Formula, Space group, System, Method, Result
TiO(C2O4), Imm2, -, "r2SCAN, of the electrons alone, at long wavelengths", birefringence 0.567; index of refraction 1.829
Mg3SbBr3, Pm-3m, -, DFT-HSE06, theoretical minimum direct energy gap 1.82 eV
La3Cd5Zn, P-62m, -, DFT-r2SCAN, theoretical band gap Eg 0.00 eV
Li3(N3)Cl2, C2/m, -, "r2SCAN, of the electrons alone, at long wavelengths", index of refraction 1.659; birefringence 0.222
ordered Zr0.5Ti0.5S2, P2/m, -, DFT-HSE06, theoretical band gap Eg 1.13 eV
LuFe2B2, I4/mmm, spin polarisation off, DFT-r2SCAN, theoretical band gap Eg 0.00 eV
Mn2Fe3B4, Immm, -, "PBEsol, quasi-harmonic to first order", average linear thermal expansion coefficient at 300 K (PBEsol) 6.2 ppm/K; DFT-PBEsol average linear TEC in the range 300–1000 K 7.8 ppm/K; average Grüneisen parameter at 300 K (PBEsol) 1.23; PBEsol thermal pressure coefficient at 300 K 4.45 MPa/K
NaCuH3, I4/mcm, -, linear response in r2SCAN, electron-phonon mass enhancement parameter λ 0.48